When a (110)-oriented surface of orthorhombic ZnAlNOF$_{6}$ [Imma] is calculated with r2SCAN+rVV10, the surface energy is 0.37 J/m2.

When a (10-11)-oriented surface of hexagonal CoBe$_{2}$ [P-62m] is calculated with DFT-r2SCAN (remark: perhaps lowered by a distortion), the surface energy is 2.39 J/m2.

We ran DFT-r2SCAN on the (113) surface of Cu2In3Sn [Fmm2] and found that its surface energy is 0.63 J/m2.

When a (0001)-oriented surface of 1T-niobium diselenide is calculated with r2SCAN+rVV10, the surface energy is 0.21 J/m2.

We ran r2SCAN+rVV10 on the (001) surface of Cd3SiAs3 [P2/c] and found that its surface energy is 0.63 J/m2.

We ran r2SCAN+rVV10 on a (210)-oriented surface of β-selenium dioxide [Pmc2$_{1}$] (remark: perhaps lowered by a distortion) and found that its surface energy is 0.42 J/m2.

We ran DFT-r2SCAN on a (110)-oriented surface of cubic copper germanide (Cu$_{3}$Ge) [Fm-3m] and found that its surface energy is 1.03 J/m2.

We ran DFT-r2SCAN on the (012) surface of Ag2WO4 [Pnnm] and found that its surface energy is 0.44 J/m2.

When the (110) surface of Sn2SbO6 [P42/mnm] is calculated with r2SCAN+rVV10, the surface energy is 0.80 J/m2.

When the (001) surface of AgMoOF5 [P-1] is calculated with r2SCAN+rVV10, the surface energy is 0.13 J/m2.

We ran DFT-r2SCAN on a (201)-oriented surface of tetragonal LuMgAu$_{2}$Sn$_{2}$ [P-4m2] and found that its surface energy is 1.17 J/m2.

When a (001)-oriented surface of tetragonal Mo$_{2}$As [P4/nmm] is calculated with DFT-r2SCAN, the surface energy is 1.05 J/m2.

We ran r2SCAN+rVV10 on a (11-20)-oriented surface of trigonal BeGaAsTe [P3m1] and found that its surface energy is 0.68 J/m2.

We ran r2SCAN+rVV10 on a (010)-oriented surface of triclinic Li$_{2}$Cd$_{3}$GeTe$_{3}$Se$_{2}$S [P1] and found that its surface energy is 0.44 J/m2.

When a (10-14)-oriented surface of rhombohedral Na$_{2}$SnGeI$_{3}$Br$_{3}$ [R3] is calculated with r2SCAN+rVV10, the surface energy is 0.19 J/m2.

We ran r2SCAN+rVV10 on the (11-21) surface of BeTe [P63mc] (remark: may be polar) and found that its surface energy is 0.73 J/m2.

We ran DFT-r2SCAN on the (110) surface of MgAgSb [F-43m] and found that its surface energy is 0.68 J/m2.

When the (01-18) surface of Mg4Se3S [R-3m] is calculated with r2SCAN+rVV10, the surface energy is 0.53 J/m2.

When a (100)-oriented surface of cubic Mg$_{3}$Ga$_{2}$SiO$_{8}$ [P4$_{3}$32] is calculated with DFT-r2SCAN, the surface energy is 1.34 J/m2.

When a (111)-oriented surface of monoclinic Pb$_{4}$Sn$_{2}$NbAsO$_{13}$ [C2] is calculated with DFT-r2SCAN, the surface energy is 0.88 J/m2.

We ran DFT-r2SCAN on a (110)-oriented surface of cubic silica (SiO$_{2}$) [I-43m] and found that its surface energy is 1.52 J/m2. In experiments on SiO2 (amorphous), the mean surface energy is 0.27 J/m² (surface enthalpy).

We ran DFT-r2SCAN on a (100)-oriented surface of cubic Lu$_{2}$FeCo$_{3}$ [P4$_{3}$32] and found that its surface energy is 1.89 J/m2.

When the (11-20) surface of KAl3SnP4 [P63mc] is calculated with r2SCAN+rVV10, the surface energy is 1.05 J/m2.

We ran DFT-r2SCAN on a (131)-oriented surface of orthorhombic Ac$_{3}$NbO$_{7}$ [Cmm2] and found that its surface energy is 0.90 J/m2.

When the (21-31) surface of Y6TaO12 [R-3] is calculated with DFT-r2SCAN, the surface energy is 0.91 J/m2.

When a (011)-oriented surface of orthorhombic Cs$_{2}$(NO$_{3}$)I [Pnma] is calculated with DFT-r2SCAN, the surface energy is 0.12 J/m2.

We ran DFT-r2SCAN on a (110)-oriented surface of monoclinic Cs$_{2}$RbHf$_{3}$Ge$_{3}$SbO$_{16}$ [Cm] (remark: may be polar) and found that its surface energy is 0.86 J/m2.

When a (01-12)-oriented surface of trigonal Ca$_{9}$Sn$_{3}$N$_{2}$ [P-3m1] is calculated with DFT-r2SCAN, the surface energy is 0.85 J/m2.

We ran r2SCAN+rVV10 on the (001) surface of SbSe2 [C2/m] and found that its surface energy is 0.21 J/m2.

We ran DFT-r2SCAN on a (010)-oriented surface of orthorhombic CuBe$_{2}$BS$_{4}$ [Pmn2$_{1}$] and found that its surface energy is 0.51 J/m2.

When the (201) PrIr2Si2 surface [Pnma] is calculated with DFT-r2SCAN, the surface energy is 1.53 J/m2.

When a (10-2)-oriented surface of monoclinic tetraphosphorus hexasulfide (P$_{4}$S$_{6}$) [P2$_{1}$/c] is calculated with r2SCAN+rVV10, the surface energy is 0.18 J/m2.